compound, symmetry, theory, highest infrared-active longitudinal optical mode frequency [1/cm]
trigonal C7H8MnO7, #154, r2SCAN+rVV10 and HSE06, 3806